First-principles data

Li8AgTa7O24 (P1) was studied in DFT-r2SCAN, where its modulus of elasticity in shear equals 57 GPa and its modulus of elasticity equals 137 GPa.